Calculated properties

compound & symmetry & case & theory & remark & result \\
\hline
InGaZnO$_4$ in the amorphous phase & - & Zn atom (neighbours O at 1.93, 1.98 and 2.02 Å; H at 1.66 Å; nearest metal Ga at 2.89 Å; 1.66 Å from the defect) at interstitial H (charge -1; as H on metal; nearest metals Zn at 1.7 Å, Zn at 1.7 Å, Ga at 2.2 Å, In at 2.8 Å and In at 3.0 Å) & LAK ΔSCF on r2SCAN geometries & not checked against measurements; a learned potential made the glass; usually not the lowest form at this charge; without the cell's charged background, about 0.2 eV higher per unit of positive charge & core-electron binding energy shift ΔCEBE of Zn 2p from the Zn mean in the defect-free film 0.13 eV \\
4H-SiC & P63mc & As on Si's site next to a vacancy of Si, 4H polytype, charge -2, spin 1/2, on the quasi-cubic site of Si and the quasi-cubic site of Si, about C1 symmetry, nucleus: Si with 4 C at 1.83 to 1.90 Å, 1.83 Å from the atom with the most spin & r2SCAN on HSE06 geometries & - & spin density integrated over the atom's Voronoi cell 0.003 electrons \\
methyl-terminated OSG (SiCOH) with Me/Si = 1.0 (Si$_{22}$C$_{22}$O$_{33}$H$_{66}$ cell) & - & one H2 molecule, at one cell's lowest site, centred 2.46 Å from the nearest atom of the undisturbed glass, closest contact H to H 2.63 Å & PBE0-D3(BJ) on r2SCAN+rVV10 geometries & not checked against measurements; the glass is a bond-switching model & binding energy of the dissolved species in the host (free gas as zero, negative if bound) -0.12 eV \\
tetragonal PbTiO$_3$ & - & Pb-site As ($\mathrm{As_{Pb}}$) & r2SCAN with HSE06 band edges + a polaron self-interaction correction & the host's gap is unsure; this method missed its lab check & (+/0) level relative to the valence band maximum 2.86 eV; (+/0) level's depth below the conduction band minimum 0.20 eV \\
gaseous ZrCpH2 & - & name: (cyclopentadienyl)dihydridozirconium & r2SCAN-D4//ωB97X-D3(BJ) & not checked against measurements & ionisation energy (vertical) 6.64 eV; adiabatic IP 6.28 eV; vertical electron affinity 0.53 eV; EA_adiab 0.77 eV; E(neutral) − E(anion) at the anion's equilibrium geometry 0.91 eV \\
molecular H$_2$ at an interstitial site in a-Ga-Zn-O (Ga:Zn atomic ratio 1:2) & - & - & HSE06 & a learned potential made the glass; not checked against measurements & standard deviation across sites next to voids of the minimum single-hop activation energy for H$_2$ → M–H + OH (q = 0) 0.20 eV; spread (1σ) over sites adjacent to voids in the lowest barrier for an elementary H$_2$ diffusion step at charge 0 0.32 eV \\
freestanding HfO$_2$ membrane with (001) faces and 6 cation layers, derived from the polar oIII polymorph (Pca2_1) & - & polar axis c, 1×2 cell, with 3 × (OH⁻ added on the positive face and H⁺ added on the negative face) per 52 Å² cell & one-shot HSE06 on r2SCAN+rVV10 orbitals and geometries & not checked against measurements; includes the effect of the field from its faces' net charge; rough, as the bare film leaves this phase & E$_{ads}$ per charge pair put on the faces of the bare film by taking up H$_2$O (negative if favourable) -1.254 eV \\
the gas-phase dissociation O2 → O + O & - & parent molecule: oxygen & r2SCAN-D4//ωB97X-D3(BJ) & not checked against measurements & 0 K bond dissociation energy 5.50 eV \\
α-quartz SiO$_2$ & - & Zr–vacancy defect pair ($\mathrm{Zr_{Si}}$–$\mathrm{V_{Si}}$), charge -1, spin 1/2, about C1 symmetry, nucleus: Zr with 6 O at 1.96 to 2.42 Å, part of the defect, 2.42 Å from the atom with the most spin & DD-PBE0 on HSE06 geometries & the isotropic part lacks core polarization & ⁹¹Zr anisotropic hyperfine coupling constant b (A∥ = a + 2b) 0.39 MHz \\
pristine p(2×2)-reconstructed Si(100) with buckled dimers & - & surface Si atom (bonded to 3 Si, and to Hf of the adsorbate; 0.3 Å below the adsorbate-free surface's top heavy atom) beside the adsorbed product of the step Hf(NEtMe)4 → Hf(NEtMe)3* + NEtMe*, coverage 0.85 per nm² & r2SCAN+rVV10 & the product may have lower forms & shortest Si-Si bond distance 2.35 angstrom; longest Si–Si bond length 2.39 angstrom; Si(surface)-Hf(adsorbate) bond distance 2.66 angstrom \\
adsorbed PH$_3$ on clean RuAl(110) & - & coverage 1.00 per nm², intact & rev-vdW-DF2 & the same calculation in r2SCAN+rVV10 missed its lab check; at best metastable, as a reacted form is lower in r2SCAN+rVV10 & adsorption energy E$_{ads}$ (negative = exothermic) -1.73 eV \\
2H-WSe$_2$ & P6$_3$/mmc, hexagonal & Ag interstitial ($\mathrm{Ag_{i}}$), with the pure elements as reservoirs & r2SCAN+rVV10 with HSE06 band edges & a lower state may be missing; not checked against measurements & formation energy (E$_F$ = E$_g$/2) 2.12 eV; most stable charge state with the Fermi level at midgap 1 e \\
Mg and Hf co-doped wurtzite GaN (25% and 25% of cation sites, respectively) & - & stress-free, one quasi-random Ga24Mg12Hf12N48 cell & PBEsol & the same calculation in r2SCAN+rVV10 missed its lab check & in-plane optical dielectric constant (perpendicular to c) 6.09; electronic dielectric constant along [0001] 6.37 \\
gaseous AlH3(PH3) & - & name: trihydrido(phosphine)aluminium & r2SCAN-D4//ωB97X-D3(BJ) & not checked against measurements & ionisation energy (vertical) 9.90 eV; adiabatic IP 8.85 eV; adiabatic electron affinity EA_ad (anion fragments into a weakly bound complex) 0.33 eV; vertical detachment energy (VDE) of the anion as a loosely bound fragment complex 2.77 eV \\
β-Ga2O3 & C2/m & Mn on Ga's site, on the Ga site with 6 O neighbours at a mean 2.00 Å, net spin 4 μB at charge 0 and 5 μB at charge -1 & DD-r2SCAN + one-dimensional multiphonon theory with HSE06 coupling & the host also self-traps holes; from an extrapolated curve; other routes probably dominate; such values missed their lab check badly, and real capture can be far faster & hole capture cross section by direct multiphonon emission at room temperature for the defect in charge state -1 8.6e-24 cm² \\
amorphous Al$_2$O$_3$ surface bearing 7.2 OH groups per nm² & - & reaction O-H* + MoO2Cl2 → O-MoO2Cl* + HCl at a full inhibitor layer of ethanethiol (bound by EtSH + OH* → C2H5S* + H2O; 4.5 per nm²), 1.11 nm² cell & rev-vdW-DF2//r2SCAN+rVV10 & not checked against measurements; one patch of a glass that a learned potential made; the separated products may be too high; the slab has a lower form & ΔE$_{rxn}$ (separated reactants → separated products) 0.21 eV \\